Simulation summary

HISS gives Sb substituting for Si (next to 4 Hf and 4 Si) in HfSi2 (C2/c) (1 in 20) a density of states within about 0.4 eV of the Fermi level of 0.248 states/eV per atom.

r2SCAN predicts that Pd_{Ni} in Ge2NiZr2 (C2/m) (1/6 substitution) has a density of states within about 0.4 eV of the Fermi level of 0.489 states/eV per atom.

r2SCAN predicts that Bi4Mg4Pd5 (R3m) has a density of states within about 0.4 eV of the Fermi level of 0.342 states/eV per atom.

PBEsol predicts that Ti3CrPt12 (P4/mmm) has a density of states within about 0.4 eV of the Fermi level of 0.628 states/eV per atom, a spin polarisation near the Fermi level of 36.42 % and a largest spin moment on one atom of 3.122 μB.